| Compound | Space group | System | Theory | Remark | Formation energy [eV] |
|---|---|---|---|---|---|
| Cu3PS4 | P-43m | neutral S-on-Cu antisite, 32-atom cell, from the pure elements | AM05 | doubtful: it includes the strain energy of another functional's geometry | 1.7 |
| Ag1 In1 Te2 | P4̄m2, No. 115 | Vac_{Ag}× center, 32-atom cell, from the pure elements | AM05 | doubtful: it includes the strain energy of another functional's geometry | 0.6 |
| As1 Pt3 V12 | Pmmm, No. 47 | Pt_{V}× center (site 2 of 5), 32-atom cell, from the pure elements | r2SCAN+SOC | - | 0.0 |
| Ni1 P1 Y1 | P6₃/mmc, No. 194 | Y_{Ni}× center, 36-atom cell, from the pure elements | DFT-r2SCAN | - | 3.6 |
| Ga2 N8 Si3 Zn3 | Cmm2, No. 35 | Vac_{N}× center (next to 1 Ga and 3 Si), 32-atom cell, from the pure elements | r2SCAN+D4 | - | 5.6 |
| Mg1 Pd6 Sc1 | P4/mmm, No. 123 | Mg_{Pd}× center (next to 8 Pd and 4 Sc), 32-atom cell, from the pure elements | r2SCAN+rVV10 | - | -0.4 |
| Au1 Pd3 Sb6 Sn2 | R3̄, No. 148 | Pdᵢ× center, 24-atom cell, from the pure elements | MS0 | doubtful: it includes the strain energy of another functional's geometry | 0.2 |
| As1 Cr1 Se1 | Pca2₁, No. 29 | Cr_{Se}× center, 24-atom cell, from the pure elements | DFT-HSE06 | doubtful: it includes the strain energy of another functional's geometry | 4.1 |
| N6 Nb1 Ti3 Zr2 | Pm, No. 6 | Vac_{Zr}× center (site 2 of 2), 24-atom cell, from the pure elements | r2SCAN+SOC | doubtful: it includes the strain energy of another functional's geometry | 3.0 |
| Ga3 Nb10 Sn3 | P1, No. 1 | Vac_{Ga}× center (next to 2 Ga and 8 Nb), 32-atom cell, from the pure elements | DFT-r2SCAN | - | 3.3 |
| Ag1 Co1 H6 K2 | P3̄m1, No. 164 | Ag_{K}× center, 30-atom cell, from the pure elements | AM05 | doubtful: it includes the strain energy of another functional's geometry | 1.9 |
| Ag1 Cl6 Cu1 Tl2 | I4/mmm, No. 139 | Vac_{Cl}× center (site 2 of 2), 30-atom cell, from the pure elements | PET-MAD-S 1.6 (machine-learned potential) | doubtful: the cell's symmetry or starting geometry may have kept it from a lower structure | 1.0 |